Calculations on TiSnTaS6 in P3m1 ((0001) plane strained biaxially by +2%) with r²SCAN yield a density of states within about 0.2 eV of the Fermi level of 0.309 states/eV per atom.
Experimentally, AgAsS2 (phase not stated) has a smallest direct gap of 2.14 eV (293 K, photoconductivity spectral maximum). With HSE06@PBE, we obtain for trechmannite (AgAsS2) a calculated smallest direct gap of 2.265 eV.